Compound, System, Method, Remark, Transition level above valence band (+1/0) [eV], Transition level below conduction band (+1/0) [eV], measured
c-Si, aluminum at an interstitial site (Al_i), r2SCAN with HSE06 band edges, further charges may be stable, 1.12, 0.03, "Si (Fd-3m): defect level above the valence band = 0.17 eV (for Al, donor, interstitial, after irradiation)"